Formula, Symmetry, Method, Result, lab value
Sn₃WO₆, "R3, No. 146", r2SCAN, volumetric mass density 6.53 g/cm3; cohesive energy per atom 5.17 eV/atom, -
La₂Si₂O₇, "C2/m, No. 12", r2SCAN, volumetric mass density 4.58 g/cm3; energy above the lowest-energy combination of other phases 62 meV per atom; cohesive energy per atom 6.80 eV/atom, "La2Si2O7 (type G (pseudo-orthorhombic, P21/n), P21/c): density 4.71 g/cm³ (powder, X-ray density)"
BaSbTe₃, "P2₁2₁2₁, No. 19", r2SCAN, volumetric mass density 5.78 g/cm3; energy above the lowest-energy combination of other phases -16 meV per atom; cohesive energy per atom 3.21 eV/atom, -
Ca2Ir2Si, C2/c, r2SCAN+rVV10, volumetric mass density 8.20 g/cm3; energy above the lowest-energy combination of other phases -62 meV per atom; cohesive energy per atom 5.66 eV/atom; density of states at the Fermi energy 0.23 per eV per atom, -
CuZn₂AlSe₄, "I-42m, No. 121", r2SCAN+rVV10, volumetric mass density 5.09 g/cm3; energy above the lowest-energy combination of other phases 0 meV per atom; cohesive energy per atom 3.54 eV/atom, -
Li₄Mg₃Bi, "Im-3m, No. 229", r2SCAN+rVV10, volumetric mass density 3.20 g/cm3; energy above the lowest-energy combination of other phases 125 meV per atom; cohesive energy per atom 2.02 eV/atom; density of states at the Fermi energy 0.32 per eV per atom, -
Na2CoV2O7, P-421m, r2SCAN+U, volumetric mass density 3.06 g/cm3; energy above the lowest-energy combination of other phases 12 meV per atom, -
Tl2BaO2, R-3m, r2SCAN, volumetric mass density 8.32 g/cm3; energy above the lowest-energy combination of other phases 17 meV per atom; cohesive energy per atom 3.89 eV/atom, -